Computed values

Crystal & Symmetry & Case & Method & Result \\
\hline
PtAg$_3$ & #221 & (111) surface plane, 6.9 Å film & DFT-PBEsol & E$_{surf}$ 1.19 J/m² \\
cuprous oxide & #224 & fluorine replacing oxygen, 1 in 8 & WC & theoretical E$_{gap}$ (HOMO-LUMO) 0.000 eV \\